Computed values

La3Co (Pnma), (100) face, slab thickness = 6.9 Å | r²SCAN | E_vac − EF: 2.74 eV